B2Fe5GeSc2 (space group P4/mbm, no. 127) | r2SCAN | volume magnetization μ_0M 0.73 T | electron spin polarisation at ε_F -41 %
LaPtZn (space group P-62m) | r2SCAN | elastic constant C11 116 GPa | elastic constant C12 66.7 GPa | elastic constant C13 79.4 GPa | elastic constant C33 140 GPa | elastic constant C44 37.3 GPa
BFeH2O10P2Sr (space group C2/c, no. 15) | r²SCAN+U | magnetic moment per atom 0.00 μ_B/atom
O19Sb6Sr4 (space group I23, no. 197) | r2SCAN | E(VB) − E(VB−1) 0.00 eV
Er2Au2In (space group P4/mbm) | r2SCAN | mean net atomic charge of Er from Bader analysis 1.68 e | mean net atomic charge of Au from Bader analysis -1.53 e | mean net atomic charge of In from Bader analysis -0.29 e
Al2Ba3Si2 (space group Immm, no. 71) | r2SCAN | elastic constant C11 94.0 GPa | elastic constant C12 14.3 GPa | elastic constant C13 18.8 GPa | elastic constant C22 67.8 GPa | elastic constant C23 24.0 GPa | elastic constant C33 62.1 GPa
Dy3Na4Se8Tm (space group R-3m, no. 166) | r²SCAN+rVV10 | E(VB) − E(VB−1) 0.00 eV
Zr2CuAg (space group P4mm) | r2SCAN | interband ε_2 at 0.5 eV 9.4 | interband ε_2 at 0.75 eV 11 | interband ε_2 at 1 eV 19 | interband ε_2 at 1.25 eV 23 | interband ε_2 at 1.5 eV 27 | interband ε_2 at 2 eV 27
BiO6PbSb (space group P-31c, no. 163) | r2SCAN | m_e* 0.50 m_0
Pd4PtSn3Sr2 (space group P-4m2, no. 115), 119Sn Mössbauer parameters | r2SCAN | average isomer shift relative to CaSnO3 or SnO2 1.86 mm/s
SrRuF6 (space group C2) | r2SCAN | band gap pressure coefficient 1.4 meV/GPa | calculated ∂E_g/∂(ln V) -0.06 eV | calculated volume deformation potential of the minimum direct band gap -0.07 eV | slope of ln(magnetic moment) vs. ln(volume) 0.03 | K 41.0 GPa
Li2ThGeSe4 (space group P2/m) | r2SCAN | m_h at 11° to [001] 0.19 m_0 | valence-band hole effective mass at an angle of 11° to the reciprocal axis a* 0.71 m_0 | hole eff. mass (b direction) 0.91 m_0